Computed values

| Compound | Symmetry | System | Theory | Remark | Result |
|---|---|---|---|---|---|
| TiCrAs | P-62m, no. 189 | - | hybrid DFT (HSE06) | - | density of states within about 0.4 eV of the Fermi energy 0.454 states/eV per atom |
| fcc Fe | Fm-3m | Co substituting for Fe, 12.5% Co | DFT (r2SCAN) | - | density of states within about 0.4 eV of the Fermi energy 0.911 states/eV per atom; near-E_F spin polarization -72.09 %; cell spin magnetic moment 21.4 Bohr magnetons; max. atomic spin moment m_s 2.907 Bohr magnetons |
| W3Ag | Pm-3m, no. 221 | substitutional vanadium impurity at the W site, 1 in 24 | DFT (PBEsol) | - | density of states within about 0.4 eV of the Fermi energy 0.633 states/eV per atom |
| Cu2In2Sb | C2/m, no. 12 | substitutional Pt impurity at the Cu site, 1 in 12 | DFT (PBEsol) | doubtful: it relaxed to a cell whose proportions differ from the given one's by over 8% | density of states within about 0.4 eV of the Fermi energy 0.388 states/eV per atom |
| PtNi3Al4 | I4/mmm | neutral Al-on-Pt antisite, 32-atom cell | HSEsol | - | density of states within about 0.4 eV of the Fermi energy 0.278 states/eV per atom |
| In3Se2 | R-3m, no. 166 | substitutional P impurity at the Se site, 1 in 14 | DFT (PBEsol) | - | density of states within about 0.4 eV of the Fermi energy 0.320 states/eV per atom |
| Nb3Mo3AgAl | R3, no. 146 | neutral Ag on the Mo site, 32-atom cell | DFT (r2SCAN) | - | density of states within about 0.4 eV of the Fermi energy 0.866 states/eV per atom |
| MoNi5 | F-43m, no. 216 | - | MS-PBEl | - | density of states within about 0.4 eV of the Fermi energy 0.963 states/eV per atom |
| ZrCu4Al | F-43m, no. 216 | - | MGGAC | - | density of states within about 0.4 eV of the Fermi energy 0.523 states/eV per atom |
| VW | Pm-3m | - | r2SCAN+SOC | - | density of states within about 0.4 eV of the Fermi energy 0.883 states/eV per atom |
| HfFe4Pt | F-43m, no. 216 | neutral vacant Hf site, 24-atom cell | DFT (PBEsol) | - | density of states within about 0.4 eV of the Fermi energy 1.019 states/eV per atom; near-E_F spin polarization -18.08 %; max. atomic spin moment m_s 2.114 Bohr magnetons |
| Ti2Ru3IrAl2 | P4/mmm, no. 123 | neutral Ti on the Ru site (next to 8 Ti), 32-atom cell | DFT (LDA) | - | density of states within about 0.4 eV of the Fermi energy 0.482 states/eV per atom |
| MnFe3PtNi3 | Imm2, no. 44 | substitutional Zn impurity at the Ni site (site 2 of 3), 16.7% Zn | DFT (r2SCAN) | - | density of states within about 0.4 eV of the Fermi energy 0.628 states/eV per atom; near-E_F spin polarization -51.05 %; cell spin magnetic moment 27.73 Bohr magnetons; max. atomic spin moment m_s 3.481 Bohr magnetons |
| Cu3AsS4 | I-42m | Sn substituting for S, 1 in 16 | r2SCAN+D3(BJ)-ATM | - | density of states within about 0.4 eV of the Fermi energy 0.264 states/eV per atom |
| Pt4Cu3 | I4/mmm, no. 139 | substitutional Ni impurity at the Pt site (site 1 of 2), 1 in 20 | TM | - | density of states within about 0.4 eV of the Fermi energy 0.984 states/eV per atom |
| ZrVPt6 | P4/mmm, no. 123 | - | DFT (PBEsol) | - | density of states within about 0.4 eV of the Fermi energy 0.732 states/eV per atom; near-E_F spin polarization 63.22 %; max. atomic spin moment m_s 1.375 Bohr magnetons |